ωB97X-D3(BJ) predicts that the Zr(N(CH$_3$)$_2$)4·CH$_3$OH reactant complex preceding gas-phase protolysis to Zr(N(CH$_3$)$_2$)3(CH$_3$O) + HN(CH$_3$)$_2$ (multiplicity = 1) has a H-N distance (bond that the reaction forms) of 2.58 Å and a H-N Mayer bond order (bond that the reaction forms) of 0.00. ωB97X-V gives the reactant complex of the gas-phase reaction Mo(N(CH3)2)4 + cyclo[NHSiH2NHSiH2] → Mo(cyclo[NSiH2NHSiH2])(N(CH3)2)3 + HN(CH3)2 (singlet; second reactant: a molecular model of a silazane ring of two Si; surface modeled: silicon nitride) a H-N distance (bond that the reaction forms) of 2.70 Å and a H-N Mayer bond order (bond that the reaction forms) of 0.00.